Calculated properties

r2SCAN+rVV10 run on TiPt4S10 [P-3m1, trigonal], neutral vacant S site (Va_S) (site 4 of 5), vs. pure elements, 45 atoms/cell finished: formation energy = 2.1 eV
r2SCAN+D4 run on RaMg2S3 [Immm, orthorhombic] finished: volume = 24 Å³/atom
r²SCAN run on Hf2Ru6B [Fm-3m, cubic], substitutional Ga impurity at the B site (Ga_B), site fraction 1/4 finished: substitution energy = 3.1 eV
r²SCAN run on Ca3Al2O6 [I4/mmm, tetragonal], (101) slab, 10.8 Å thick film finished: electron affinity = 1.7 eV
HSE06 run on SrMg4Pd2 [P42/mnm, tetragonal], neutral vacant Mg site (Va_Mg), vs. pure elements, 28 atoms/cell (remark: doubtful: it includes the strain energy of another functional's geometry) finished: formation energy = 1.4 eV
GGA-PBEsol run on TaCo2Al5 [I4/mmm, tetragonal], neutral vacant Ta site (Va_Ta), 40-atom supercell finished: density of states within about 0.4 eV of the Fermi level = 0.355 states/eV per atom
HSE06 run on YSeF [P4/nmm, tetragonal], neutral vacant F site (Va_F), 24-atom supercell finished: calculated widest gap near the Fermi level = 0.724 eV, calculated gap between filled and empty levels = 0.364 eV, net spin moment of the cell = 1 μB, largest spin moment on one atom = 0.056 μB
HSE06 run on YNi2CuGa4 [R-3m, rhombohedral], (11-20) slab, 10.1 Å thick film finished: density of states within about 0.2 eV of the Fermi level = 0.324 states/eV per atom